First-principles data

HfTiS6 (space group Pm) | DFT-r2SCAN | electron band mass 0.91 m_0
CaMgZnBi2 (space group P3m1) | DFT-r2SCAN | electron band mass 0.07 m_0
cubic Cs₂TiI₆ | r2SCAN+rVV10 | electron band mass 2.05 m_0
HgTlSi5As3 (space group R3m) | r2SCAN+rVV10 | electron band mass 0.49 m_0